α-cristobalite GeO2 (P41212), neutral F interstitial, 24-atom cell by DFT-PBEsol → theoretical largest energy gap near the Fermi level 2.548 eV, theoretical energy gap between occupied and unoccupied states 0.665 eV; vs experiment: undoped GeO2 (rutile, P42/mnm): band gap 4.68 eV
orthorhombic Ta5NbN6 (Pmm2) by DFT-r2SCAN → DOS near E_F (about ±0.4 eV) 0.049 states/eV per atom
BiSbSTe2 (R3m), sheet, 1 layer by optB86b-vdW (remark: doubtful) → VBM depth below vacuum 5.3 eV
monoclinic Hf2P3I3 (Pm), two-dimensional crystal, 2-layer slab by PBE+D3(BJ) (remark: doubtful: the cells may differ in a second way, such as a distortion that only some of them made, so their differences needn't come from the stated change) → average nearest-neighbour interatomic distance 2.630 Å, average spacing between neighboring layers 9.135 Å